DFT results

Within RPBE, Ta at the Σ9 (114)[1-10] symmetric tilt grain boundary in fcc Ir (one solute atom per 1.25 nm²) (remark: only its sign in r2SCAN was checked against measurements; the parted cell's thin grains changed as it relaxed) is found to have a change in ideal work of separation per segregant atom, Rice-Wang thermodynamic model, segregant remaining at its as-fractured site (negative if embrittling) of 0.71 eV.

In segregated to the coincidence interface between Mo(110) and Ru(0001) (solute coverage 1 atom per 1.05 nm², 15:16 coincidence cell, 24.7° rotation, Ru strained 3% and 0.9%) was studied in GGA-PBEsol (remark: the same calculation in r2SCAN missed its lab check; an idealized interface, with no sites tried inside the Ru), where its Δ(2γ_int) per solute atom in the Rice-Wang model, solute on the Mo fracture surface (negative = embrittling) equals -1.72 eV.

Ru substituted at Al sites of the NiAl(110)/wurtzite AlN(000-1) coincidence interface, N-terminated on the AlN side (solute coverage 1 atom per 0.93 nm², 8:11 coincidence cell, 12.4° rotation, AlN strained 3.7% and -2.7%) was studied in RPBE (remark: the same calculation in r2SCAN missed its lab check; an idealized interface, with no sites tried inside the AlN; the conductor would break within itself first), where its Rice-Wang change in work of separation per solute atom, solute on the NiAl fracture surface (negative if embrittling) equals 0.09 eV.

Within GGA-PBEsol, Ar at the Σ13 (510) symmetric tilt grain boundary about [001] in bcc Mo (0.76 nm² per solute atom) (remark: only its sign in r2SCAN was checked against measurements) is found to have a change in Griffith work of interfacial separation per solute atom (Rice-Wang, negative if embrittling), solute at the energetically preferred site on either fracture surface of -5.84 eV.

Within RPBE, Cr segregant at the Ta-terminated Cu(111)/WC-type TaN(0001) coincidence interface (solute coverage 1 atom per 0.66 nm², 4:3 coincidence cell, 30° rotation, TaN strained -0.6% and -0.6%) (remark: the same calculation in r2SCAN missed its lab check; an idealized interface, with no sites tried inside the TaN; the conductor would break within itself first) is found to have a Δ(2γ_int) per solute atom in the Rice-Wang model, solute on the Cu fracture surface (negative = embrittling) of 0.26 eV.

Within r²SCAN, Cu substituting for Co at the coincidence interface of Si-terminated CoSi2(111) with N-terminated wurtzite AlN(000-1) (solute coverage 1 atom per 1.10 nm², 9:13 coincidence cell, 13.9° rotation, AlN strained 0.7% and 0.7%) (remark: this method missed its lab check; an idealized interface, with no sites tried inside the AlN; the conductor would break within itself first; includes a transfer of charge that parted faces wouldn't have) is found to have a Rice-Wang change in work of separation per solute atom, solute on the AlN fracture surface (negative if embrittling) of 0.79 eV and a ΔW_sep (solute on the AlN fracture surface) of 0.11 J/m².

Within GGA-PBEsol, Ni at the Rh(111)/α-quartz SiO2(0001) coincidence interface with O-terminated SiO2 (solute coverage 1 atom per 0.81 nm², 13:4 coincidence cell, 13.9° rotation, SiO2 strained -1.5% and -1.5%) (remark: the same calculation in r2SCAN missed its lab check; an idealized interface, with no sites tried inside the SiO2; the fracture surfaces are metastable; the bare oxygen-rich face may have a lower form) is found to have a Δ(2γ_int) per solute atom in the Rice-Wang model, solute on the Rh fracture surface (negative = embrittling) of 0.06 eV.

Within RPBE, V at the Σ3 symmetric tilt boundary with (111) boundary plane and [1-10] tilt axis in fcc Cu (0.66 nm² per solute atom) (remark: only its sign in r2SCAN was checked against measurements) is found to have a change in Griffith work of interfacial separation per solute atom (Rice-Wang, negative if embrittling), solute at the energetically preferred site on either fracture surface of -0.02 eV.